We ran DFT-r2SCAN on V2Ru3Rh3 (Pmmm) and found that its ρ × λ (worst axis) is 9.01 ×10⁻¹⁶ Ω m² and its spin polarization of the current is -5 %.
When BaRuZnGa2 (P4/mmm) is calculated with DFT-r2SCAN, the ρ × λ (worst axis) is 32.1 ×10⁻¹⁶ Ω m².
We ran DFT-r2SCAN on FrAuSn2 (Cmcm) and found that its ρ × λ (worst axis) is 680 ×10⁻¹⁶ Ω m².
We ran DFT-r2SCAN on RbAu3Ga2 (Pnma) and found that its ρ × λ (worst axis) is 58.2 ×10⁻¹⁶ Ω m².